Calculated properties

## CrHfO5 in P2_1
r2SCAN+rVV10 results
V/N: 12.3 Å^3/atom

## NbTc2 in I4/mmm
r2SCAN results
energy release (−ΔE) on reactive uptake of N2: 3.69 eV per molecule
relative mass taken up as N2 in the first step: 4.9 %

## rock-salt PbSe in Fm-3m, (210) surface
r2SCAN+rVV10 results
surface energy per unit area: 0.45 J/m^2

## Li8MnCr(PO4)2P2 in P-4, (001) slab
r2SCAN results
surface energy per unit area: 0.89 J/m^2

## PtSO4 (platinum(II) sulfate) in Im-3m, (111) slab
r2SCAN results
surface energy per unit area: 0.24 J/m^2

## ScGeNbO6 in Pnc2
r2SCAN results
heat of formation: -2.79 eV per atom

## Ga2TiS5 in P3m1
r2SCAN+rVV10 results
mass density: 3.62 g/cm³
formation energy ΔE_cp relative to the most competing phases: 55 meV per atom
cohesive energy of the solid: 4.32 eV per atom

## V6ZnSn in Pmm2, spin polarisation off
r2SCAN results
heat of formation: 0.06 eV per atom